near-interface Ga dangling bond with three As back-bonds at Al2O3/In0.5Ga0.5As(110), 1.2 Å into the In0.5Ga0.5As from interface 1, the upper (110) face of In0.5Ga0.5As against Al2O3, total charge +1, reaction: Ga-H + H on an anion → bare Ga + H2; DFT-HSE06 (remark: one path at one site in one model; an end point may not be fully relaxed; the products have a lower arrangement; not checked against measurements); product-state energy referenced to the neutral dangling bond alone, gaseous H2 and a hole at the valence band edge of In0.5Ga0.5As: -0.60 eV